Computed values

1. In4N3As (P3m1), -3.6% uniaxial strain along [0001], other dimensions held: DFT-r2SCAN E(ε) − E(0) 13.73 meV atom⁻¹, applied uniaxial stress (σ > 0 for tension) -6.861 GPa